Calculated properties

Calculations on V_O near the SiO₂/Si₀.₅Ge₀.₅(001) interface, Si₀.₅Ge₀.₅ strained to Si (5.7 Å into the amorphous SiO2 from interface 1, total charge 0, reaction: Si-Si + HF → Si-F + H-Si) with HISS (remark: one path at one site in one model; the reactants have a lower arrangement; not checked against measurements) yield a forward reaction barrier of 1.35 eV and a reaction energy ΔE_r (E_FS − E_IS) of -3.01 eV. Calculations on the reaction Si-O + CH3OH → Si-OCH3 + H-O of one molecule with one Si-O bond in amorphous Zn2SiO4 (at one 1.66 Å bond picked as typical, with the attacked Si bonded to 4 O, and the leaving O to 2 Si and 1 Zn at angles of 120° and 121° to the bond) with PBE0-D3(BJ) on r²SCAN+rVV10 geometries (remark: a learned potential made the glass; a higher saddle may lie on the way) yield a computed zone-centre energy gap of the cell at the reaction's saddle point of 4.86 eV. With HSE06 ΔSCF on r²SCAN geometries, we obtain for an In atom (neighbours O at 2.12, 2.16, 2.16 and 2.20 Å; H at 1.82 Å; nearest metal In at 3.24 Å; 1.82 Å from the defect) at an O vacancy holding two H (charge 0; as two H on metals; the missing O was bonded to 4 In; nearest metals In at 1.7 Å, In at 2.4 Å, In at 2.4 Å, In at 2.8 Å and Zn at 3.7 Å) in amorphous In-Zn oxide (In:Zn = 2:1) (remark: not checked against measurements; a learned potential made the glass; includes a lasting rearrangement of the glass) an In 3d core-level shift (CLS) from the mean In binding energy in the pristine film of 0.09 eV. With r²SCAN on HSE06 geometries, we obtain for an osmium atom occupying a magnesium lattice site in rock-salt magnesium oxide (charge +3, spin 3/2, about Oh symmetry, nucleus: O with 1 Os at 1.96 Å and 5 Mg at 2.17 to 2.33 Å, 1.96 Å from the atom with the most spin, mean of 6 alike) a ¹⁷O quadrupolar coupling constant C_Q of -3.91 MHz and a Voronoi spin population of the atom of 0.152 electrons. Calculations on interstitial N next to a vacancy of Ru in Ru2Si (space group Pnma) (vacancy on the 4c Ru site whose nearest neighbor is Si at 2.45 Å) with r2SCAN (remark: not checked against measurements) yield a relative formation energy of N (most stable site = 0) under extreme Ru-rich conditions, at which a native defect forms at no energy cost of 0.95 eV, a relative formation energy of N (most stable site = 0) under extreme Si-rich conditions, at which a native defect forms at no energy cost of 0.25 eV and a defect formation energy relative to the lowest-energy N site, with chemical potentials halfway between their extremes of 0.60 eV. Calculations on a C atom (in a molecule with no bond to the surface; bonded to 2 H, C and Si) of intact adsorbed Si(nPr)(OMe)3 on β-Si3N4(0001) with 6.0 NH2 and 6.0 NH per nm² (coverage 0.67 per nm²) with HSE06 ΔSCF on r²SCAN+rVV10 geometries (remark: its lab check passed, but had no case like this) yield a BE(C 1s) relative to E_vac of the surface prior to adsorption (single-line experimental calibration) of 289.04 eV. With DD-PBE0 on HSE06 geometries, we obtain for interstitial hydrogen adjacent to sulfur at a substitutional site in silicon-I (charge 0, spin 1/2, about C3v symmetry, nucleus: S with 3 Si at 2.33 to 2.34 Å, part of the defect, 2.33 Å from the atom with the most spin) (remark: the cell is far too small for this state) a quadrupole coupling constant (QCC) eQV_zz/h for sulfur-33 of 23.5 MHz and a Voronoi spin population of the atom of 0.043 electrons. With LAK on r²SCAN geometries, we obtain for an In atom (bonded to 6 O; to 5 O without the defect; 2.93 Å from the defect) at interstitial H (charge -1; as a hydroxyl; nearest metals Ga at 2.4 Å, Ga at 2.5 Å, In at 2.6 Å, Ga at 2.7 Å and In at 2.9 Å) in amorphous In-Ga-Zn-O (In:Ga:Zn = 2:3:1) (remark: such values missed their lab check, which had only other elements; a learned potential made the glass; it may ionize in a larger cell; metals trap two of the electrons, and in HSE06 such forms are almost never as stable as charge +1; the sign means little, as η is near 1) a ¹¹⁵In C_Q of 167 MHz. With rev-vdW-DF2, we obtain for an ordered monolayer of the carboxylic acid C7H6O2 (R-COOH → RCOO* + ½ H2, R = phenyl) on bare Pd(111) (5.09 molecules per nm², 2 per cell) (remark: this kind of calculation missed its lab check; r2SCAN+rVV10's magnetism here may be an artefact; such tilts were far too large; without spin, though the layer may be magnetic) a mean tilt angle θ of the tails relative to the surface normal of 4 °. With r²SCAN ΔSCF on r²SCAN+rVV10 geometries, we obtain for a Hf atom (in HfI2; bonded to 2 I, and to 3 Si and 3 Ni of the surface) of reacted HfI4 (split into HfI2 (on Ni and Si), I (on Ni) and I (on Si)) on bare NiSi(010), in the setting Pnma, whose b is the shortest axis (coverage 0.89 per nm²) (remark: its lab check passed, but had no case like this; the thin slab distorts; the surface is metastable, as it has a lower form; its calibration, in a metal, may not carry over; other products may be lower; less sure for a transition metal in a compound) a binding energy of the Hf 4f7/2 photoemission line (zero at the Fermi level, calibrated using one measured line) of 14.93 eV. With optB88-vdW//rev-vdW-DF2, we obtain for the reaction HfCp(NH)* → Hf(Cp)* + NH* on Hf/N-terminated HfN(100) (remark: this method puts whole depositions too far uphill) a ΔE_rxn (species adsorbed separately) of 2.00 eV. Calculations on a carbon monovacancy adjacent to a vanadium atom occupying a silicon lattice site in 4H-silicon carbide (4H polytype, charge 0, spin 1/2, on the hexagonal site of C and the hexagonal site of Si, about Cs symmetry, nucleus: Si with 3 C at 1.86 to 1.90 Å, 2.79 Å from the atom with the most spin, mean of 2 alike) with DD-PBE0 on HSE06 geometries (remark: the isotropic part lacks core polarization) yield a Fermi-contact hyperfine coupling a for silicon-29 of 14.5 MHz and an anisotropic part b of the silicon-29 hyperfine interaction (where A∥ = a + 2b) of -3.12 MHz.